Simulation summary

crystal  method  remark  result
Fm-3m Al(111) on Pnnm CaCl2(010)  r2SCAN+rVV10  this method failed a lab check: work of separation  work of separation 0.236 J/m²
P-3m1 SnS$_{2}$(0001) on P-3m1 Hf$_{2}$N$_{2}$S(0001), fit 2  r2SCAN+rVV10  -  work of separation 0.304 J/m²; shortest distance across 3.16 Å; interface dipole -0.168 eV